Simulation summary

r²SCAN predicts that cementite-type Co3C has a r2SCAN-calculated adhesion work W_adh at the interface with MgO(001) of 1.11 J m-2, a r2SCAN interfacial energy with MgO(001) of 2.28 J m-2 and a wetting ratio on MgO(001) (r2SCAN) of 0.24. r2SCAN+rVV10 gives a magnesium (0001) (P6_3/mmc)/PtSn2 (111) (Fm-3m) junction a separation work of 1.15 J m-2, a minimum atom–atom distance between film and substrate of 2.77 Å and a Φ(Mg) − Φ(PtSn2) of -0.453 eV. r2SCAN+rVV10 gives a tungsten disilicide (001) (I4/mmm)/lanthanum indate (100) (Pnma) junction a minimum atom–atom distance between film and substrate of 1.65 Å and an interface dipole potential of 1.23 eV. r2SCAN+rVV10 with HSE06 band edges gives alumina (100) (C2/m) grown on KDyS2 (0001) (R-3m) (remark: 4f levels left out) a valence band offset ΔEv (positive if lower in KDyS2) of -5.20 eV and a conduction band offset ΔEc (positive if lower in KDyS2) of -1.72 eV. r2SCAN+rVV10 gives P4/nmm ZrS(001) on Fm-3m SrO(100) (remark: this method failed a lab check: work of separation) a separation work of 0.806 J m-2. r2SCAN+rVV10 predicts that a gallium nitride (110) (F-43m)/zinc telluride (110) (F-43m) junction has a separation work of 0.982 J m-2, a minimum atom–atom distance between film and substrate of 2.02 Å and an interface dipole potential of 0.00980 eV. r2SCAN+rVV10 with HSE06 band edges gives hafnium oxide (10-1) (P2_1/c) grown on magnesium germanium nitride (100) (Pna2_1) a valence band offset ΔEv (positive if lower in MgGeN2) of -0.855 eV and a conduction band offset ΔEc (positive if lower in MgGeN2) of 0.644 eV. r2SCAN+rVV10 gives a tungsten carbide (10-10) (P-6m2)/beryllium (0001) (P6_3/mmc) junction a separation work of 4.29 J m-2, a minimum atom–atom distance between film and substrate of 1.73 Å and a Φ(WC) − Φ(Be) of 0.0744 eV. r2SCAN+rVV10 with HSE06 band edges predicts that magnesium antimonide (0001) (P-3m1) grown on alumina (0001) (R-3c), lattice match 2 has a valence band offset ΔEv (positive if lower in Al2O3) of 4.69 eV and a conduction band offset ΔEc (positive if lower in Al2O3) of -2.99 eV. HSE06 + SOC predicts that Zn0.25Cd0.75Se/Cd0.625Mg0.375S0.6875Se0.3125 on InP(001) has a conduction band offset ΔEc (positive if lower in Zn0.25Cd0.75Se) of 0.318 eV, a valence band offset ΔEv (positive if lower in Cd0.625Mg0.375S0.6875Se0.3125) of 0.672 eV, a calculated bandgap of Zn0.25Cd0.75Se of 1.51 eV and a calculated bandgap of Cd0.625Mg0.375S0.6875Se0.3125 of 2.50 eV. r2SCAN+rVV10 gives an iridium oxide (100) (P4_2/mnm)/barium titanate (11-20) (R3m) junction, lattice match 2 (remark: this method failed a lab check: work of separation) a separation work of 1.95 J m-2. When the interface of InP with InAs is measured, the conduction band offset is 0.5 eV (InP's edge is the higher). HSE06 + SOC predicts that an indium arsenide/indium phosphide heterostructure, (001) orientation, at the in-plane lattice constant of InAs0.5P0.5 has a conduction band offset ΔEc (positive if lower in InAs) of 0.479 eV, a valence band offset ΔEv (positive if lower in InP) of 0.405 eV, a calculated bandgap of InAs of 0.315 eV and a calculated bandgap of InP of 1.20 eV. r2SCAN+rVV10 predicts that Fd-3m ScNi2(111) on I4/mmm WSi2(101) has a separation work of 4.21 J m-2, a minimum atom–atom distance between film and substrate of 2.11 Å and a Φ(ScNi2) − Φ(WSi2) of -0.403 eV. r2SCAN+rVV10 predicts that Mo(110) on ZrO2(100) (polar orthorhombic hafnia structure) (remark: this method failed a lab check: a work of adhesion's change between two substrates) has an ideal work of separation (W_sep) of 2.21 J m-2, a work of adhesion Wad (at most 2γ_metal) of 2.21 J m-2 and a contact angle θ of 110 degrees. r²SCAN predicts that a LaZn electrode on a-Al2O3 (remark: a learned potential made the glass; this method failed a lab check: effective work function on HfO₂) has an EWF of 3.39 eV. r2SCAN+rVV10 with HSE06 band edges gives BaZrN2 (001) (P4/nmm) grown on YCuO2 (11-20) (P6_3/mmc) a valence band offset ΔEv (positive if lower in YCuO2) of 0.990 eV and a conduction band offset ΔEc (positive if lower in YCuO2) of -0.955 eV. r2SCAN+rVV10 predicts that a scandium monoselenide (100) (Fm-3m)/copper (110) (Fm-3m) junction, lattice match 3 has a separation work of 1.58 J m-2, a minimum atom–atom distance between film and substrate of 2.54 Å and a Φ(ScSe) − Φ(Cu) of -1.51 eV. r2SCAN+rVV10 gives P-4m2 Si3Ge(210) [diamond structure (310)] on Pnma MgB4(001) a separation work of 2.34 J m-2, a minimum atom–atom distance between film and substrate of 1.99 Å and an interface dipole potential of 0.548 eV. HSE06 + SOC predicts that an Al0.0625Ga0.9375As/In0.75Al0.25P heterostructure, (110) orientation, at the in-plane lattice constant of GaAs has a conduction band offset ΔEc (positive if lower in Al0.0625Ga0.9375As) of 0.127 eV, a valence band offset ΔEv (positive if lower in In0.75Al0.25P) of 0.422 eV, a calculated bandgap of Al0.0625Ga0.9375As of 1.38 eV and a calculated bandgap of In0.75Al0.25P of 1.93 eV. r²SCAN predicts that a gallium/InAlP2 (001) Schottky junction has an interface energy E_int of 0.431 J m-2. Experimentally, Au on Se (amorphous) has a Schottky barrier for holes of 0.85 eV (internal photoemission). Experimentally, Au on Se (α-monoclinic) has a Schottky barrier for electrons of 1.3 eV. r2SCAN+rVV10 with HSE06 band edges predicts that the gold (111) (Fm-3m)/selenium (10-10) (P3_121) contact (remark: this method failed a lab check: a barrier's change between two metals on one substrate) has a Schottky barrier height for electrons of 0.603 eV and a Schottky barrier height for holes of 0.972 eV. a dielectric-dependent hybrid + SOC gives a Sr0.5Ca0.5TiO3/potassium tantalate heterostructure, (001) orientation, at the in-plane lattice constant of AgNbO3 a valence band offset ΔEv (positive if lower in KTaO3) of 0.432 eV, a calculated bandgap of Sr0.5Ca0.5TiO3 of 3.63 eV and a calculated bandgap of KTaO3 of 3.83 eV. r2SCAN+rVV10 predicts that Fm-3m Au(111) on R-3m RbHoS2(0001), fit 2 (remark: this method failed a lab check: work of separation) has a separation work of 0.439 J m-2. r2SCAN+rVV10 gives a SrMg (111) (Pm-3m)/SrAu2O4 (100) (I4_1/a) junction (remark: this method failed a lab check: work of separation) a separation work of 4.90 J m-2. r2SCAN+rVV10 predicts that a trinickel silicide (111) (Pm-3m)/indium (101) (I4/mmm) junction has a separation work of 2.30 J m-2, a minimum atom–atom distance between film and substrate of 2.47 Å and a Φ(Ni3Si) − Φ(In) of 1.12 eV. r2SCAN with HSE06 band edges gives a lithium/germanium (111) Schottky junction a Schottky barrier height for electrons of 0.457 eV and a Schottky barrier height for holes of 0.195 eV. r2SCAN+rVV10 with HSE06 band edges predicts that Pm-3m KMgH3(110) on Cmcm Sr2Ta2O7(010) has a valence band offset ΔEv (positive if lower in Sr2Ta2O7) of 2.14 eV and a conduction band offset ΔEc (positive if lower in Sr2Ta2O7) of 1.40 eV. r2SCAN+rVV10 gives a TaRuSb (110) (F-43m)/boron phosphide (110) (F-43m) junction a separation work of 2.76 J m-2, a minimum atom–atom distance between film and substrate of 2.27 Å and an interface dipole potential of -1.24 eV. r2SCAN+rVV10 with HSE06 band edges gives RuGa2 (001) (Fddd) grown on BaMg2Sb2 (0001) (P-3m1) a valence band offset ΔEv (positive if lower in BaMg2Sb2) of 1.13 eV and a conduction band offset ΔEc (positive if lower in BaMg2Sb2) of 0.554 eV. r2SCAN+rVV10 gives a magnesium hydroxide/molybdenum diselenide heterobilayer an Eb of 14.7 meV Å⁻², an interfacial distance of 2.44 Å and an interface dipole energy of -0.203 eV. r2SCAN+rVV10 gives Hf(0001) on HfO2(210) (polar orthorhombic hafnia structure) (remark: this method failed a lab check: a work of adhesion's change between two substrates) an ideal work of separation (W_sep) of 2.08 J m-2, a work of adhesion Wad (at most 2γ_metal) of 2.08 J m-2 and a contact angle θ of 92.2 degrees. r2SCAN+rVV10 gives a scandium tantalate (110) (P2/c)/barium stannate (110) (Pm-3m) junction a separation work of 1.68 J m-2, a minimum atom–atom distance between film and substrate of 1.92 Å and an interface dipole potential of 0.0663 eV.